Calculated properties

Within r²SCAN+rVV10, the reaction O-AlMe2* + tBuOH → O-AlMe(OtBu)* + CH4 (co-reactant's ligand exchange; following O-H* + AlMe3 → O-AlMe2* + CH4; the grafted Al is bonded to one O and one OH of the surface) on OH-terminated α-cristobalite SiO₂(101) with 4.9 OH nm⁻² as single silanols (1.63 nm² cell) is found to have a zero-point energy correction to the activation barrier from the adsorbed state of -0.13 eV, a zero-point energy correction to the transition-state energy relative to the separated reactants of -0.15 eV, a ZPE correction to the pre-reaction adsorption energy of -0.02 eV and a ΔE_ZPE of reaction, separated products minus separated reactants of -0.07 eV.